Calculated properties

According to transition-state theory on rev-vdW-DF2//r2SCAN+rVV10, the reaction CoCp2 → C10H9Co* + H* (by C-H scission; CoCp2 = bis(cyclopentadienyl)cobalt) at a full inhibitor layer of (dimethylamino)trimethylsilane (bound by SiMe3(NMe2) → SiC5H14N* + ½ H2; 1.9 per nm²), less one molecule per cell, on clean Ru(0001) (1.57 nm² cell, gas at 10 Pa) (remark: not checked against measurements; an unconfirmed saddle; assumes that the H is carried off; with estimated vibrations) has a log10 of net reaction events per site per second at 150 °C, disregarding competing reactions of 4.3, a log10 of net reaction events per site per second at 250 °C, disregarding competing reactions of 4.2 and a log10 of net reaction events per site per second at 350 °C, disregarding competing reactions of 4.2.
According to transition-state theory on optB88-vdW//r2SCAN+rVV10, the reaction MoOCl4 → MoOCl3* + Cl* on aminated m-HfO2(001) (3.8 μ-NH2 and 3.8 μ-OH per nm²) (1.06 nm² cell, gas at 10 Pa) (remark: r2SCAN+rVV10 missed its lab check on sticking probabilities; the saddle may be that of another motion; the slab has a lower form) has a log10 of the rate constant from the adsorbed state in s⁻¹ at 250 °C of 11.6.
At the optB88-vdW//r2SCAN+rVV10 level, the reaction MoCp2H2 → C10H11Mo* + H* (by C-H scission; MoCp2H2 = bis(cyclopentadienyl)dihydridomolybdenum) at a full inhibitor layer of butanethiol (bound by BuSH → C4H9S* + ½ H2; 6.1 per nm²), less one molecule per cell, on bare W(110) (1.48 nm² cell) (remark: not checked against measurements; an unconfirmed saddle; the inhibitors move aside, over an unknown barrier; the reference layer relaxed to a lower form) shows an E_TS − E(separated reactants) of 0.70 eV and an activation energy from the adsorbed state of 1.42 eV.
According to r2SCAN+rVV10, the reaction [C6H5N]H* + Hf(NMe2)4 → [C6H5N]Hf(NMe2)3* + HNMe2 (Hf(NMe2)4 = tetrakis(dimethylamido)hafnium) at a full inhibitor layer of aniline (bound by aniline → C6H6N* + ½ H2; 3.7 per nm²), less one molecule per cell, on clean Cu(110) (1.08 nm² cell) (remark: not checked against measurements) has an E_TS − E(separated reactants) of -0.55 eV, an activation energy from the adsorbed state of 1.14 eV, an energy of the adsorbed products relative to the separated reactants of -0.80 eV and a reaction energy to the fully separated products, referenced to the separated reactants of -0.75 eV.
According to transition-state theory on rev-vdW-DF2//r2SCAN+rVV10, the reaction Mo(CO)6 → Mo(CO)5* + CO* at a full inhibitor layer of CF3COOH (bound by CF3COOH → C2O2F3* + ½ H2; 5.6 per nm²), less one molecule per cell, on bare TiN(100) (1.78 nm² cell, gas at 10 Pa) (remark: not checked against measurements; from a constrained structure, not a true saddle; with estimated vibrations) has a k_B T² d ln k/dT for the reaction from the adsorbed state at 250 °C of 1.24 eV, a log10 of the rate constant from the adsorbed state in s⁻¹ at 250 °C of -1.3 and a log10 of the forward turnover frequency in s⁻¹ at 250 °C, neglecting the reverse reaction of -9.8.
According to transition-state theory on ωB97M-V//r2SCAN+rVV10, the reaction [C8H18O3P]* + Mo(CO)6 → [C8H18O3P]Mo(CO)5* + CO at a full inhibitor layer of octylphosphonic acid (bound by OctPO3H2 + OH* → PC8H18O3* + H2O; 4.1 per nm²), less one molecule per cell, on a-SiO2 (4.1 OH/nm²) (1.45 nm² cell, gas at 10 Pa) (remark: not checked against measurements; an unconfirmed saddle; one patch of a glass that a learned potential made; the reference layer relaxed to a lower form; the separated products may be too high; the slab has a lower form; with estimated vibrations) has a log10 of net reaction events per site per second at 150 °C, disregarding competing reactions of -18.3, a log10 of net reaction events per site per second at 250 °C, disregarding competing reactions of -14.9 and a log10 of net reaction events per site per second at 350 °C, disregarding competing reactions of -12.6.